PBEsol gives Mo3Pt2Cu3 (No. 155) a ΔEf of 0.10 eV per atom.
MACE-MPA-0 (machine-learned potential) predicts that BaMn2As2 (No. 139) (+1% equibiaxial strain in (100)) has an average volume per atom of 20.8 Å^3/atom.
r²SCAN gives As4Te3 (No. 166) (-1.6% equibiaxial strain in (0001)) a strain energy Es of 3.457 meV/atom and a half-trace of the in-plane stress tensor (compression negative) of -1.235 GPa.
PBEsol predicts that SnMg2F6 (No. 189) (+1% [0001] uniaxial strain) (remark: without LO-TO splitting) has a highest phonon wavenumber at q = 0 (without LO–TO splitting) of 452 cm⁻¹.
rVV10 predicts that Ti2MoPt (No. 123) has a density of states within about 0.2 eV of the Fermi energy of 0.708 states/eV per atom and a ⟨vF⟩ of 3.276 10⁵ m/s.
PBEsol gives IrAu5 (No. 12) an average volume per atom of 16.5 Å^3/atom.
PBEsol gives Zr5Mo2 (No. 139) an average volume per atom of 20.0 Å^3/atom.
PET-MAD-S 1.6 (machine-learned potential) gives ordered PdTe0.5Se0.5S (No. 1) (P1 ordering, 44% unlike pairs) an average volume per atom of 23.0 Å^3/atom.
PET-OMat-S (machine-learned potential) gives AuAgPd2In2 (No. 156) (+1% equibiaxial strain in (0001)) a strain energy Es of 2.081 meV/atom and a half-trace of the in-plane stress tensor (compression negative) of 1.830 GPa.
MACE-MPA-0 (machine-learned potential) gives Pb5Sn2Te7 (No. 71) (Immm ordering, 43% unlike pairs) an average volume per atom of 34.7 Å^3/atom.
r²SCAN predicts that ordered ZnGeAs0.5PSb0.5 (No. 1) has a mass per unit volume of 4.937 g cm⁻³, a mean nearest-neighbor separation of 2.395 Å, a unit-cell parameter a of 5.669 Å, a cell length b of 5.686 Å, a unit cell dimension c of 6.836 Å and a mean Ge-site bond distance (CN = 4) of 2.444 Å.
TASK predicts that C9H8BrNS (No. 2) (pressurized to 0.5 GPa) (remark: doubtful: the cells may differ in a second way, such as a distortion that only some of them made, so their differences needn't come from the stated change) has an orientationally averaged effective hole mass (harmonic average) of 3.623 mₑ.